Calculated properties

compound, system, functional, remark, atoms-in-molecules (AIM) charge on Hf in the ground state [e], "Hf Bader charge (core-hole state, incl. hole charge) [e]"
fluorinated (-111) surface of monoclinic HfO2 with 18.3 F atoms per nm², "surface Hf atom (bonded to 4 F and 4 O; 2.3 Å below the adsorbate-free surface's top heavy atom) beside intact adsorbed HF, adsorbate coverage of 0.76 per nm²", r2SCAN on r2SCAN+rVV10 geometries, "the surface is metastable, as it has a lower form; a bond of the surface opens", 2.75, 2.93